[PBEsol (partly with r2SCAN force constants) + T-matrix and Boltzmann transport] indium(III) phosphide (InP), As substituting for In, charge state +2, free-carrier scattering neglected, defect concentration 1 × 10²⁰ cm⁻³, T = 300 K, RTA (remark: the same calculation in r2SCAN missed its lab check on dopants that give free carriers; the defect's scattering is probably a little low): cut-off frequency below which phonon modes account for 50% of the lattice heat conduction = 1.2 THz, MFP below which phonons contribute 50% of the lattice thermal conductivity = 610 nm
[r2SCAN on HSE06 geometries] bixbyite indium sesquioxide, Cr substituting for In, charge 0, spin 3/2, on the In site with 6 O at a mean 2.18 Å, about S6 symmetry, nucleus: O with 4 In at 2.13 to 2.22 Å, 4.09 Å from the atom with the most spin, mean of 6 alike: oxygen-17 quadrupole coupling constant (QCC) = 1.33 MHz, Voronoi atomic spin population ρ = 0.004 electrons
[harmonic transition-state theory on r2SCAN+rVV10//rev-vdW-DF2] decomposition of adsorbed CH3C to adsorbed CH3 and adsorbed atomic carbon on the Ni(111) surface (remark: the same calculation in rev-vdW-DF2 missed its lab check on barriers): lg(k_fwd/s⁻¹) at 200 °C = -6.8, lg(k_fwd/s⁻¹) at 300 °C = -3.3, lg(k_fwd/s⁻¹) at 400 °C = -0.8, log10 kb (s⁻¹ per site, unit coverages) at 300 °C = 3.9
[HSE06 on r2SCAN geometries] amorphous 3:1:1 indium-gallium-zinc oxide, O atom (bonded to 2 In, 1 Ga and 1 Zn; 3.43 Å from the defect) at an O vacancy (charge 0; the missing O was bonded to 2 In and 1 Zn; nearest metals In at 2.0 Å, Zn at 2.1 Å, In at 2.6 Å, In at 2.7 Å and Ga at 3.4 Å) (remark: such values missed their lab check; a learned potential made the glass; it may ionize in a larger cell): electric quadrupole coupling constant C_Q of the O-17 nucleus = 2.82 MHz